Computed values

Calculations on a surface Co atom (bonded to 7 Si, and to Mo of the adsorbate; 0.6 Å below the adsorbate-free surface's top heavy atom) beside reacted Mo(CO)6 (split into C5MoO5 (on Co and Si) and CO (on Co)) on clean Si-Co-Si trilayer-terminated CoSi₂(111) (coverage 0.91 per nm²) with RPBE ΔSCF on r²SCAN+rVV10 geometries (remark: its lab check passed, but had no case like this; other products may be lower) yield a Co 2p3/2 chemical shift referenced to the substrate's own Co 2p3/2 line of -0.19 eV.

With PBEsol ΔSCF on r²SCAN+rVV10 geometries, we obtain for a surface Co atom (bonded to 9 Co, and to N and 3 Si of the adsorbate; level with the adsorbate-free surface's top heavy atom) beside reacted trisilylamine (split into H8NSi3 (on Co) and H (on Co)) on adsorbate-free Co(0001) (coverage 1.19 per nm²) (remark: its lab check passed, but had no case like this; other products may be lower; about the mean of a spin-split line) a Co 2p3/2 chemical shift referenced to the substrate's own Co 2p3/2 line of -0.02 eV.